Calculated properties

r2SCAN predicts that the (114) surface plane of TcNi₂B₂ (Pmmm) (nonmagnetic calculation) has a work function Φ of 5.24 eV.

r2SCAN gives the (211) surface plane of Cu₂MnAl Heusler alloy a work function Φ of 4.29 eV.